Q: What does PBEsol on r2SCAN geometries give for osmium diffusing by the vacancy mechanism in W (tungsten) [Im-3m] (on W's site, paired with a vacancy of W) (remark: not checked against measurements)?
A: The migration barrier in all three dimensions is 1.63 eV, the highest saddle-point energy for solute jumps, relative to the most stable solute–vacancy pair is 1.46 eV and the solute–vacancy binding energy (positive = attractive) is 0.50 eV.

Q: What does CCSD(T)//ωB97X-D3(BJ) give for the gas-phase ion-pair formation e⁻ + ZrCl(NMe2) → ZrCl⁻ + NMe2⁺ (rearranged) + e⁻ (remark: not checked against measurements; a ground state's spin is unsure)?
A: The thermochemical threshold E_th(0 K) is 8.66 eV.

Q: What does rev-vdW-DF2 give for iodine transfer from adsorbed SiFI2 to the Si-terminated HfSi(210) surface (b < c < a setting) to form adsorbed SiFI (remark: this method missed its lab check)?
A: The activation barrier relative to the adsorbed reactant is 0.08 eV.

Q: What does r²SCAN give for Si on Ga's site with added H near the interface of amorphous Al2O3 on β-Ga2O3(-201) (2.3 Å into the β-Ga2O3 from interface 1) (remark: one site in one model; its depth differs with its charge; not checked against measurements)?
A: The binding energy (positive if bound) relative to interstitial H 4.3 Å into the β-Ga2O3 (Fermi level at the VBM of β-Ga2O3) is 0.01 eV, the binding energy (positive if bound) relative to interstitial H 4.3 Å into the β-Ga2O3 (Fermi level at mid-gap of β-Ga2O3) is 0.01 eV and the binding energy (positive if bound) relative to interstitial H 4.3 Å into the β-Ga2O3 (Fermi level at the CBM of β-Ga2O3) is 0.01 eV.

Q: What does r2SCAN on HSE06 geometries give for the Zr_Hf–C_O complex in HfO2 (hafnium oxide) [Pca2_1] (charge +1, spin 1/2, on the O site with 4 Hf at a mean 2.18 Å, about C1 symmetry, nucleus: Zr with 7 O at 1.97 to 2.80 Å and 1 C at 2.25 Å, part of the defect, 2.25 Å from the atom with the most spin) (remark: the isotropic part is numerically unsure by about 3 MHz; the electron may be partly the host's own; the isotropic part lacks core polarization; in a test radical the isotropic part was over 25% off the all-electron value)?
A: The a_iso(⁹¹Zr) is 7.64 MHz.

Q: What does RPBE//rev-vdW-DF2 give for the OH adsorbate on Ir(111) precovered with ethylcyclopentadienyl at an areal density of 1.2 nm⁻² (1.61 nm² cell) (remark: the same calculation in rev-vdW-DF2 missed its lab check on clean surfaces)?
A: The formation energy with H2O(g) and H2(g) as reference states is 0.58 eV.

Task: estimate the HSE06 on r2SCAN+rVV10 geometries result for Sr+Sn co-substituted rocksalt GaN (cation-site fractions: 4.17% Sr, 4.17% Sn) (stress-free, one quasi-random Ga44Sr2Sn2N48 cell) (remark: not checked against measurements).
Answer: VBM position with the wurtzite VBM as zero, anion-aligned 0.03 eV and CBM offset from the wurtzite phase with alignment at the anions -1.10 eV

Q: What does r²SCAN give for the v_Si–S_C complex in 4H-silicon carbide [P6_3mc] (on the hexagonal site of C and the quasi-cubic site of Si, net spin 2 μB at charge 0 and 1 μB at charge -1) (remark: the spin is unsure; such values missed their lab check)?
A: The relaxation energy in charge state 0, from the equilibrium geometry of charge state -1 is 0.29 eV, the Huang-Rhys parameter for charge state 0, from the relaxed geometry of charge state -1 is 4.4, the effective harmonic phonon energy of the q = 0 potential energy curve in the 0/-1 configuration coordinate diagram is 54 meV, the relaxation energy in charge state -1, from the equilibrium geometry of charge state 0 is 0.27 eV, the Huang-Rhys parameter for charge state -1, from the relaxed geometry of charge state 0 is 3.8 and the effective harmonic phonon energy of the q = -1 potential energy curve in the 0/-1 configuration coordinate diagram is 58 meV.

Q: What does transition-state theory on PBEsol give for a single niobium adatom at the B-type step edge, with its triangular microfacet, on titanium (0001) (remark: the same calculation in r2SCAN+rVV10 missed its lab check on barriers; the adatom is metastable, as it's lower once it enters or rearranges the surface; the program warned about an electronic state)?
A: The edge-diffusion jump rate per path along the base of the step at 25 °C is 130000 s⁻¹, the edge-diffusion jump rate per path along the base of the step at 100 °C is 3.8e+06 s⁻¹, the edge-diffusion jump rate per path along the base of the step at 250 °C is 1.8e+08 s⁻¹ and the edge-diffusion jump rate per path along the base of the step at 400 °C is 1.6e+09 s⁻¹.

Q: What does r²SCAN give for a Ga atom (bonded to 5 O; 3.88 Å from the defect) at an O vacancy (charge +2; the missing O was bonded to 4 In; nearest metals In at 2.2 Å, In at 2.4 Å, In at 2.6 Å, In at 2.7 Å and In at 3.5 Å) in amorphous In-Ga-O with In:Ga = 2:1 (remark: such values missed their lab check; a learned potential made the glass)?
A: The gallium-71 quadrupolar coupling C_Q is 6.4 MHz and the asymmetry parameter η of the electric field gradient tensor is 0.34.

Q: What does r2SCAN with semicore states give for a Zn atom (bonded to 4 O at 1.86 to 2.04 Å) in amorphous Ga-Zn oxide (Ga:Zn = 1:2) (defect-free, quenched sample 6) (remark: such values missed their lab check; a learned potential made the glass)?
A: The ⁶⁷Zn quadrupolar coupling constant C_Q is -24.8 MHz.

Q: What does r²SCAN give for the point defect Mn_Pb in tetragonal lead titanate [P4mm] (remark: this charge state isn't settled)?
A: The shortest Mn–O separation, defect charge 0 is 1.89 Å and the Mn off-site displacement, q = 0 is 1.34 Å.